First-principles data

3C-SiC, point defect W_C, charge +2, W relaxed off the site by DFT (PBEsol) (remark: from a small supercell, whose images affect the defect strongly) => on-site IFC of W (softest axis) 15.9 eV/Å², intermediate principal value of the onsite force-constant tensor Φii of the tungsten atom 35.3 eV/Å², maximum principal value of the onsite force-constant tensor Φii of the tungsten atom 35.3 eV/Å²